According to r2SCAN+rVV10, tetragonal Hf0.5Zr0.5O2 (P42/nmc) whose cation sites are 3.12% Gd and 3.12% Sc and whose O sites are 1.56% vacant for charge compensation (σ = 0, single SQS configuration, Hf15Zr15GdScO63) has a calculated density of 8.181 g cm⁻³ and an effective polar vibrational mode frequency of 189 cm-1.
At the r2SCAN level, C on O's site next to Ti on Hf's site in HfO2 [Pca21] (in its lowest form at each charge) (remark: the pair may not be bound; the supercell may bias an open shell's anisotropy; not checked against measurements) shows a P_min (q = -3, EF at VBM), lowest principal value of the elastic dipole tensor Pij (P > 0 for expansion) of 7.3 eV, an elastic dipole P_mid (intermediate eigenvalue, positive for outward expansion of the crystal), charge -3, EF = VBM of 17.3 eV and a highest elastic dipole principal value for the defect with charge -3, Fermi level at the top of the valence band (expansion positive) of 21.1 eV.
At the ωB97M-V//ωB97X-D3(BJ) level, the gas-phase dissociation Y(vinyl)Cl2⁻ → Y(vinyl)Cl⁻ (rearranged) + Cl (remark: not checked against measurements) shows a ΔE of dissociation at 0 K of 5.43 eV.
At the r2SCAN+rVV10 level, TiCl4 adsorbed on chlorinated α-Al2O3(0001), with 5.1 terminal Cl and 5.1 bridging OH per nm² (coverage 0.73 per nm², intact) shows a shortest adsorbate-surface Cl···Cl contact (non-bonded) of 3.71 Å and a largest change in titanium-chlorine bond length on adsorption of 0.001 Å.
At the r2SCAN + transition-state theory with r2SCAN vibrations level, a single Sc vacancy at the mixed Sc/Si-terminated ScSi(010) surface (CrB type) (unreconstructed surface, lowest-energy termination) (remark: this method missed its lab check on pure metals' adatoms; uses lower magnetic states in which it wasn't relaxed) shows a log10 D_defect (cm²/s) at 300 °C, ∥ [001] of -27.7, a log10 of the surface diffusion coefficient for mass transport times layer thickness, δD_s in cm³/s, at 100 °C along [001] for the stoichiometric crystal of -57.6, a log10 of the surface diffusion coefficient for mass transport times layer thickness, δD_s in cm³/s, at 300 °C along [001] for the stoichiometric crystal of -40.7 and a log10 of the surface diffusion coefficient for mass transport times layer thickness, δD_s in cm³/s, at 400 °C along [001] for the stoichiometric crystal of -36.0.
According to RPBE//rev-vdW-DF2, H adatom on the Rh(111) surface with an initial CHC areal density of 4.0 nm⁻² (in-plane cell area 1.01 nm²) (remark: the same calculation in rev-vdW-DF2 missed its lab check on clean surfaces; the surface itself rearranges) has a formation energy referenced to gas-phase H2 of -0.41 eV and a change in E_ads with respect to the pristine surface (positive = less strongly bound) of -0.04 eV.
At the r2SCAN+rVV10 level, SiMe3(NMe2) adsorbed on bare Ge(100), with buckled dimers (p(2×2)) (coverage 0.78 per nm², intact) shows a surface distortion energy of 0.28 eV, an adsorbate deformation energy of 0.25 eV, a ΔE_int of the deformed adsorbate and slab of -1.98 eV and a nonlocal dispersion contribution to the adsorption energy of -0.50 eV.
According to r2SCAN+rVV10, the reaction AsH3(g) → AsH2* + H* (dissociative adsorption) at the two atoms of one dimer (bare Si and bare Si) on clean Si(001)-2×1 with one P atom at the nearest top-layer site of the same type, not bonded to the site (A = 2.36 nm² per surface cell) (remark: the adsorbed state is at another site) has a ZPE(TS) − ZPE(adsorbed state) of -0.08 eV and a change in the pre-reaction adsorption energy on including ZPE of 0.07 eV.
According to r2SCAN + a Boltzmann size-effect model, D0a MoNi3 ((001) top surface, current along [100], single crystal, fully diffuse surfaces, setting with a < b) (remark: not checked against measurements; its bulk resistivity comes from a calculation that missed its lab check) has a ρ_film (5 nm, 295 K) of 55.6 uOhm cm, a ρ_film (10 nm, 295 K) of 50.1 uOhm cm and a ρ_film (20 nm, 295 K) of 47.1 uOhm cm.
At the ωB97M-V//ωB97X-D3(BJ) level, the gas-phase dissociative electron attachment e⁻ + SnF3Cl → SnF2Cl + F⁻ (remark: not checked against measurements) shows an Eth (thermochemical, 0 K) of 1.22 eV.
At the HSE06 on r2SCAN geometries level, an O atom (neighbours Ga at 1.86 Å (which has 4 O), In at 2.10 Å (5 O), In at 2.27 Å (6 O); 2.73 Å from the defect) at an O vacancy (charge +2; the missing O was bonded to 1 In, 1 Ga and 2 Zn; nearest metals Zn at 2.0 Å, Zn at 2.3 Å, In at 2.6 Å, Ga at 2.9 Å and Ga at 3.2 Å) in amorphous In-Ga-Zn oxide (In:Ga:Zn = 5:1:3) (remark: such values missed their lab check; a learned potential made the glass; includes a lasting rearrangement of the glass) shows a C_Q (e²qQ/h) of ¹⁷O of -6.03 MHz and a quadrupolar asymmetry parameter ηQ of 0.80.
According to r2SCAN with HSE06 band edges, Ru substituting for Pb (Ru_Pb) in tetragonal PbTiO3 (remark: less sure for a partly filled d or f shell; a charge may not be stable; the host's gap is unsure) has a (−1/0) defect level above the top of the valence band of 1.89 eV, a (−1/0) defect level below the bottom of the conduction band of 1.17 eV, a (−2/−1) defect level above the top of the valence band of 2.06 eV and a (−2/−1) defect level below the bottom of the conduction band of 0.99 eV.
At the r2SCAN on r2SCAN+rVV10 geometries level, a C atom (in C2H6Al; bonded to 3 H and Al, and to Al of the surface) of reacted AlMe3 (split into C2H6Al (on Al and N) and CH3 (on Al)) on bare AlN(10-10) (coverage 1.08 per nm²) (remark: other products may be lower) shows a ground-state q_Bader(C) of -0.96 e, an atoms-in-molecules (AIM) charge on C with the core vacancy present and its charge counted of -1.48 e and a Bader electrons gained by the adsorbate upon core-hole creation (overestimates the charge transfer) of 0.17.
At the HSE06 + Boltzmann transport with a constant mean free path level, body-centered cubic K (DFT-r2SCAN optimised crystal structure) (remark: the same calculation in r2SCAN missed its lab check) shows a nH(295 K) from the magnitude of the mean Hall coefficient of 1.31 ×10²² cm⁻³ and a μH/λ at 295 K (mean free path λ in nm) of 2.09 cm2/V·s.
At the ωB97M-V without VV10//ωB97X-D3(BJ) level, gaseous MoOFCl (name: chlorofluorooxomolybdenum) shows a μ of 0.38 D.
At the r2SCAN + spin-orbit coupling + Boltzmann transport with a constant relaxation time level, Ti2GaC MAX phase [P63/mmc] (DFT-r2SCAN optimised crystal structure) (remark: the same calculation in r2SCAN missed its lab check on Hall coefficients for a constant mean free path; the mean Hall coefficient's sign depends on the scattering that is assumed; so anisotropic that a polycrystal's value can lie far from the mean) shows an initial slope dρ_H/dB of the ordinary Hall resistivity for B ∥ a at 295 K (negative if electron-like) of -3.45 ×10⁻¹⁰ m³/C, an ordinary Hall coefficient R0 in the low-field limit (T = 295 K, H ∥ c, negative for electrons) of 0.816 ×10⁻¹⁰ m³/C and an ordinary ⟨RH⟩ (295 K, B → 0, orientation average) of -2.03 ×10⁻¹⁰ m³/C.